First-principles data

amorphous In-Ga-O (In:Ga = 1:5); r2SCAN (remark: a learned potential made the glass); fraction of In with CN = 4: 3 %; fraction of In with CN = 5: 39 %; fraction of In with CN = 6: 58 %
cyclo[CH(O)CHCHCHCHCH]* + O* → cyclo[CCHCH(O)CHCHCH]* + OH* on Mo(321); harmonic transition-state theory on optB88-vdW//rev-vdW-DF2 (remark: the same calculation in rev-vdW-DF2 missed its lab check on barriers); log10 of the site-normalized forward rate constant in s⁻¹ at unit coverages, 200 °C: -2.2; log10 of the site-normalized forward rate constant in s⁻¹ at unit coverages, 300 °C: 0.5; log10 of the site-normalized forward rate constant in s⁻¹ at unit coverages, 400 °C: 2.4; lg(k_rev/s⁻¹) at 300 °C, site-normalised, unit coverages: 6.7
a free-standing (110) film of 8 cation layers cut from monoclinic (P21/c) HfO2, with 1 NH3 taken up on each face per 38 Å² cell; one-shot HSE06 on r2SCAN+rVV10 orbitals and geometries (remark: not checked against measurements; sensitive to the arrangement of H); ionisation energy change ΔIE from the bare film (bulk band-edge reference, two-face average): -1.34 eV
amorphous 5:1:6 indium-gallium-zinc oxide, O atom (bonded to 2 In and 2 Zn at 2.10 to 2.24 Å), pristine, quenched model 2; LAK on r2SCAN geometries (remark: such values missed their lab check; a learned potential made the glass); electric quadrupole coupling constant C_Q of the O-17 nucleus: 1.89 MHz
β-silicon nitride [P6₃/m], substitutional carbon on the silicon site (CSi), charge -1, spin 1/2, about C1 symmetry, nucleus: Si with 4 N at 1.72 to 1.79 Å, 3.0 Å from the atom with the most spin; DD-PBE0 on HSE06 geometries (remark: this charge is never the stable one; the isotropic part lacks core polarization); isotropic part of the ²⁹Si hyperfine tensor: -65.3 MHz; anisotropic part b of the silicon-29 hyperfine interaction (where A∥ = a + 2b): -3.94 MHz
gaseous NbOCl⁺, doublet, cation of: chlorooxoniobium; ωB97X-D3(BJ); d(Nb–O): 1.641 Å; d(Nb–Cl): 2.221 Å; Cl–Nb–O valence angle: 111 °
OSiO* → SiO* + O* on Co/Si-terminated CoSi(100); rev-vdW-DF2 (remark: not checked against measurements); surface reaction energy ΔE, each adsorbate in its own cell: 0.56 eV
pristine Ru(0001), ordered monolayer of the sulfonic acid C18H38O3S (R-SO3H → RSO3* + ½ H2, R = octadecyl), 4.54 molecules per square nanometre, with 2 in the computational cell; optB88-vdW on rev-vdW-DF2 geometries (remark: not checked against measurements); grafting energy per molecule from the vapour onto the ungrafted surface (favourable when negative): -3.95 eV
N vacancy in the near-interface region of a SiO₂/Si₃N₄ heterostructure, distance to interface 2 = 0.3 Å, in a-Si₃N₄, Si coordination number 3; HSE06 (remark: one site in one model; a metastable level; this method missed its lab check; includes rebonding); energy of the vertical 0 → -1 charge transition level measured from the valence band edge of amorphous Si₃N₄: 3.88 eV; reorganisation energy released in charge state -1 after vertical charge transition from 0: 1.82 eV; energy of the vertical -1 → 0 charge transition level measured from the valence band edge of amorphous Si₃N₄: 0.41 eV; reorganisation energy released in charge state 0 after vertical charge transition from -1: 1.65 eV; configuration coordinate displacement ΔQ for the 0/-1 transition: 5.6 amu^½ Å
surface-bound HBr on silicon-terminated tetragonal WSi₂(112); rev-vdW-DF2; change in zero-point energy upon adsorption: 0.02 eV; total net Bader charge summed over the adsorbate atoms: -0.09 e; work function change upon adsorption at one adsorbate per 1.24 nm²: 0.25 eV; highest unscaled harmonic adsorbate frequency ω_max: 2046 1/cm
Fe/1H-MoSe₂ free-standing monolayer with a four-Se vacancy cluster made of two adjacent empty columns (one Fe atom), most stable binding configuration; r2SCAN+rVV10; out-of-plane distance from the centre plane of the sheet: 1.36 Å; net Bader charge of Fe: 0.48 e; μ_Fe (Hirshfeld): 3.05 μB; net spin moment: 4 μB; nearest-neighbor Fe–Se distance: 2.44 Å; nearest-neighbor Fe–Mo distance: 2.49 Å
an extra Mo atom in amorphous SiO2, Fermi level at mid-gap; r2SCAN+rVV10 on r2SCAN geometries (remark: not checked against measurements; a learned potential made the glass); thermodynamically stable charge state: 1 e
wurtzite AlN doped with 33.3% Yb on the cation sites, fully relaxed Al₃₂Yb₁₆N₄₈ supercell, one special quasi-random structure; r2SCAN (remark: the same calculation in r2SCAN+rVV10 missed its lab check); squared thickness-mode coupling factor k_t²: 15.1 %
initially bare amorphous InGaZnO4, after replacing 6.0 O per nm² by 2 Br each, 1.16 nm² cell; r2SCAN+rVV10 (remark: a rebuilt layer, which a real surface needn't reach; from a provisional projection; one patch of a glass that a learned potential made); mean ICOHP in the unmodified structure for the back bonds to O that remain intact when surface Ga binds 2 added Br and is lifted: -7.53 eV; avg. intact Ga-O back-bond ICOHP (after modification, lifted surface Ga bonded to 2 added Br): -6.40 eV
Si–H bond-breaking reaction of the model silicon cluster SiH(SiH₃)₂-H with water in the aqueous phase, direct pathway with no adduct intermediate, in pure water, 2 extra water molecules treated explicitly; DLPNO-CCSD(T)/CBS//B3LYP-D4 plus ωB97M-V/SMD solvation (remark: this method missed its lab check); largest free energy barrier at 25 °C measured from the reactants or any preceding minimum: 159.7 kJ/mol; log10 of the per-bond transition state theory rate in s⁻¹ at 25 °C in pure H2O: -15.2
dissociative electron capture by gaseous NOI to give NO⁻ and atomic iodine; ωB97M-V//ωB97X-D3(BJ) (remark: not checked against measurements); reaction threshold energy from thermochemistry at 0 K: 0.31 eV
amorphous In-Zn oxide (In:Zn = 1:3), O atom (neighbours Zn at 1.94 Å (which has 4 O), Zn at 1.98 Å (4 O), Zn at 1.99 Å (5 O), Zn at 2.15 Å (4 O); 3.55 Å from the defect) at an O vacancy (charge 0; the missing O was bonded to 4 Zn; nearest metals Zn at 1.5 Å, Zn at 1.9 Å, Zn at 2.2 Å, Zn at 2.3 Å and Zn at 3.3 Å); LAK with a full core hole on r2SCAN geometries (remark: such values missed their lab check; a learned potential made the glass; includes a lasting rearrangement of the glass); change in oxygen K-edge X-ray absorption onset energy from that of the same atom without the defect: -0.17 eV; O K-edge absorption centroid shift relative to the same atom without the defect: -0.01 eV
amorphous Al₂O₃ with 7.2×10¹⁴ OH/cm², reaction MoCl5 → MoCl4* + Cl* at a full inhibitor layer of methanesulfonic acid (bound by MeSO3H + OH* → CH3SO3* + H2O; 3.6 per nm²), less one molecule per cell,, 1.11 nm² of surface per supercell; rev-vdW-DF2//r2SCAN+rVV10 (remark: not checked against measurements; one patch of a glass that a learned potential made; the slab has a lower form); ΔE_r for forming the adsorbed products from the non-interacting reactants: -1.25 eV
orthorhombic nickel monosilicide [Pnma], (010) surface plane, MnP-type structure, axes b < a < c, 16.7 Å slab, relaxed in the 1×1 cell, cut between atomic planes 1.67 Å apart, with Ni and Si outermost on both sides, for the Ni atom 1.62 Å below the outermost atom; r2SCAN; atomic displacement along the outward surface normal from the bulk-truncated position: 0.00 Å; lateral displacement relative to the bulk-terminated position: 0.03 Å; partial charge from Bader analysis: -0.62 e; shortest Ni-Si interatomic distance: 2.26 Å
wurtzite AlN with Zn on 16.7% of the cation sites and Zr on 16.7% of the cation sites, (0001) film at -2% biaxial strain, one quasi-random Al32Zn8Zr8N48 cell, single domain; LDA (remark: the same calculation in r2SCAN+rVV10 missed its lab check); d33,f (clamped film, out-of-plane): 5.72 pm/V
low-cristobalite SiO₂ (101) facet terminated by single silanols at 4.9/nm², C atom (in C3H8AlO2; bonded to H, O and 2 C) of the adsorbed product of the step O-AlMe(OiPr)* + H2O → O-Al(OH)(OiPr)* + CH4 (earlier: AlMe2(OiPr) monomer binds at O-H and loses Me as CH4), surface coverage 0.61 nm⁻²; PBEsol ΔSCF on r2SCAN+rVV10 geometries (remark: not checked against measurements; the product may have lower forms); C 1s core-level shift (CLS) referenced to the C atom with H, O and 2 C neighbors in gas-phase Al(CH3)2(OiPr): -0.20 eV
Cl⁺ elimination from GeCl(OH)⁺ in vacuum to yield Ge(OH); ωB97M-V//ωB97X-D3(BJ) (remark: not checked against measurements); ΔE_diss(0 K): 7.29 eV
polar orthorhombic (Pca21) HfO₂ with Y on 6.25% of the cation sites and Ta on 6.25% of the cation sites, single-domain (001) epitaxial film at 0% in-plane biaxial strain, single Hf₂₈Y₂Ta₂O₆₄ SQS, 1 ∥ long axis, 3 ∥ polarization defined relative to the fluorite phase; r2SCAN+rVV10; e33 (clamped-ion): 0.62 C/m2; internal-relaxation part of the piezoelectric stress coefficient e33: -2.05 C/m2; clamped-ion elastic stiffness constant c33: 451 GPa
wet-etch step in which H₂SO₄ in water breaks the Al-O bond of the Al₂O₃ cluster model Al(OH)₂(H₂O)-OAl(OH)₂(H₂O), 3 extra explicit H2O, [preassociated etchant] = 1 M, via initial coordination of the entering group to the metal; r2SCAN-D4/SMD//B3LYP-D4 (remark: this method missed its lab check; includes the metal's uptake of water; the metal may hold too few waters; forms with a further bridge, which can be much lower, were left out); G(reactant complex) − G(separated reactants) at 25 °C: -41.3 kJ/mol; ΔG(INT) relative to isolated reactants (bond unbroken, new metal-bound group other than H₂O, T = 25 °C): -102.3 kJ/mol; ΔG‡ of TS2 (Al–O scission with 2 H transfers, 25 °C) measured from the separated reactants: -43.5 kJ/mol; free energy of the product complex with respect to the isolated reactants at 25 °C: -61.7 kJ/mol
aqueous Si–Si hydrolysis of the silicon model cluster Si(SiH₃)₂(OH)–SiH₃, pure water, 3 explicit water molecules added, via the associative pathway; r2SCAN-D4/SMD//B3LYP-D4 (remark: this method missed its lab check); G(reactant complex) − G(separated reactants) at 25 °C: 7.8 kJ/mol; Gibbs free energy of the first transition state (Si-O bond formation and 2 H transfers) relative to the separated reactants at 25 °C: 80.1 kJ/mol; Gibbs energy of the addition intermediate at 25 °C measured from the isolated reactants: 80.4 kJ/mol; free energy of the second transition state (Si–Si bond breaking, 2 hydrogen transfers) with respect to the isolated reactants at 25 °C: 101.2 kJ/mol; free energy of the product complex with respect to the isolated reactants at 25 °C: -67.8 kJ/mol
amorphous 2:2:1 indium-gallium-zinc oxide, Zn atom (bonded to 4 O at 1.89 to 2.02 Å), pristine, quenched model 4; r2SCAN with semicore states (remark: such values missed their lab check; a learned potential made the glass); zinc-67 quadrupolar coupling C_Q: -25.0 MHz
Mg substituting for Cu at the Σ5 (310)[001] symmetric tilt grain boundary in θ-CuAl2, most stable site, one solute atom per 0.91 nm²; r2SCAN; d_min(Mg-Cu) at the Mg solute: 2.42 Å; d_min(Mg-Al) at the Mg solute: 2.71 Å; Bader charge of solute Mg: 1.53 e; V_Vor(Mg solute): 15.1 Å³
m-zirconia, substitutional carbon on the oxygen site (CO), defect charge +2, spin quantum number 1, O lattice site coordinated to 3 Zr, ⟨d⟩ = 2.09 Å, point symmetry approx. C1; HSE06 (remark: such values missed their lab check; this charge is never the stable one; the ground state is unsure; not corrected for spin contamination; values under 150 MHz may be the supercell's); ZFS parameter D (spin-spin only): 16337 MHz; spin-spin ZFS parameter abs(E_SS): 84 MHz
the reaction AlBr2Cl* → AlBrCl* + Br* on Al-terminated γ-TiAl(110); harmonic transition-state theory on optB88-vdW//rev-vdW-DF2 (remark: the same calculation in rev-vdW-DF2 missed its lab check on barriers); log10 of the forward rate coefficient in s⁻¹ at 200 °C: 11.3; log10 of the forward rate coefficient in s⁻¹ at 300 °C: 11.5; log10 of the forward rate coefficient in s⁻¹ at 400 °C: 11.7; lg(k_rev/s⁻¹) at 300 °C, site-normalised, unit coverages: 11.7; log10 of the probability of reaction per surface impingement from the gas at 300 °C: 0.0
otherwise H-covered Si(001)-2×1, reaction AsH3(g) → AsH2* + H* (dissociative adsorption) at the two atoms of one dimer (bare Ge and bare Ge), 2.36 nm² cell; ωB97M-V//r2SCAN+rVV10 (remark: not checked against measurements); E_ads before reaction (negative = bound): -0.81 eV; energy of the product relative to the separated reactants: -2.13 eV
[Zr(C₂H₂O₃)(OH)₂(H₂O)₃] dissolved in water, distorted pentagonal bipyramidal, singlet, ligand bound by 1 alcohol O and 1 carboxyl O; ligand, in any protonation state: glycolate; B3LYP-D4/C-PCM with no outer waters; oxygen–hydrogen bond length for the most positive hydrogen: 0.971 Å; zero-point energy: 374.2 kJ/mol; coordination number of Zr: 7
the gas-phase ion-pair formation e⁻ + Pt(MeCp)Me3 → Pt(MeCp)Me2⁺ + CH3⁻ + e⁻; ωB97M-V//ωB97X-D3(BJ) (remark: not checked against measurements); reaction threshold energy from thermochemistry at 0 K: 8.90 eV